First-principles data

With HSE06, we obtain for LuAgTe₂ (space group P3m1, #156) a computed least direct gap of 2.48 eV.

Calculations on Rb2GaF7 (space group P4/mmm) with HSE06 yield a computed least direct gap of 4.80 eV, a density of 3.44 g/cm³ and an energy above competing phases of 89 meV/atom.

With HSE06, we obtain for TlCu₃S₂ (space group C2/m, #12) a computed least direct gap of 1.32 eV and a computed band gap with spin-orbit coupling of 1.00 eV.

Calculations on MoO2Cl2 (space group Cmc21) with HSE06 yield a computed least direct gap of 3.37 eV.

With HSE06, we obtain for SiOS (space group Cmc2₁, #36) a computed least direct gap of 5.75 eV.

Calculations on Ag₃IrNb₂S₆ (space group R3̄m, #166) with HSE06 yield a computed least direct gap of 1.37 eV.

Calculations on KBa₄Nb₃S₁₂ (space group P1̄, #2) with r2SCAN+rVV10 yield a computed least direct gap of 2.70 eV.

Calculations on PbFCl-type CaHBr with HSE06 yield a computed least direct gap of 5.22 eV.